Computed values

## substitutional V on the Zr site in amorphous Zr$_{41}$Si$_{11}$N$_{48}$, average over sites
r²SCAN results
remark: a learned potential made the glass
Bader effective charge of V, positive for electron loss: 1.58 e
volume of the Bader basin of V: 9.8 Å3
V magmom: 1.50 μ_B
minimum interatomic distance to V: 1.94 Å

## alpha-quartz silicon dioxide (P3$_2$21), S–Zr complex (S$_{O}$–Zr$_{Si}$), charge +3, spin 1/2, about C1 symmetry, nucleus: O with 2 Si at 1.59 to 1.64 Å, 3.88 Å from the atom with the most spin
PBEsol on HSE06 geometries results
¹⁷O isotropic hyperfine coupling constant: -4.17 MHz
A$_{dip}$(¹⁷O) (A∥ = A$_{iso}$ + 2A_dip): -1.04 MHz
¹⁷O quadrupolar coupling constant C$_Q$: -5.40 MHz
Voronoi spin population of the atom: 0.006 electrons

## bixbyite indium sesquioxide (Ia-3), B substitutional on In, In site of C2 symmetry, charge state +3, 1 unpaired electrons, B displaced off the site, carrier scattering excluded, 1×10^20 cm^-3 defects
PBEsol (partly with r²SCAN force constants) + T-matrix and Boltzmann transport results
remark: the same calculation in r2SCAN missed its lab check on dopants that give free carriers; the defect's scattering is probably a little low; leaves out scattering by the defect's spin or reorientation; rough, as an atom is too loosely held to be harmonic
average inverse relaxation time for phonon-defect scattering at 0.5 THz (force-constant change ΔK only): 0.24 ns⁻¹
average inverse relaxation time for phonon-defect scattering at 1 THz (force-constant change ΔK only): 4.3 ns⁻¹
average inverse relaxation time for phonon-defect scattering at 1.5 THz (force-constant change ΔK only): 42 ns⁻¹
average inverse relaxation time for phonon-defect scattering at 2 THz (force-constant change ΔK only): 110 ns⁻¹
average inverse relaxation time for phonon-defect scattering at 3 THz (force-constant change ΔK only): 160 ns⁻¹
average inverse relaxation time for phonon-defect scattering at 4 THz (force-constant change ΔK only): 140 ns⁻¹

## bare (0001) β-Si$_3$N$_4$, surface Si atom (bonded to 3 N, and to C of the adsorbate; 0.2 Å below the adsorbate-free surface's top heavy atom; Si-N 1.71 to 1.88 Å, Si-adsorbate C 1.83 Å) beside reacted hexafluorobutadiene (split into C2F3 (on N and Si), C2F2 (on N and Si) and F (on Si)), surface concentration Γ = 0.67 nm⁻²
r²SCAN ΔSCF on r²SCAN+rVV10 geometries results
remark: its lab check passed, but had no case like this; the surface is metastable, as it has a lower form; other products may be lower
Si 2p3/2 core ionization energy (relative to the vacuum level of the surface with no adsorbate, calibrated using one experimental peak): 107.85 eV
Si 2p3/2 core-level shift with respect to the substrate line: 1.04 eV
Si 2p3/2 core-level shift excluding final-state screening, relative to the same line of the substrate: 1.07 eV
relaxation contribution to the Si 2p3/2 chemical shift with respect to the substrate peak: -0.03 eV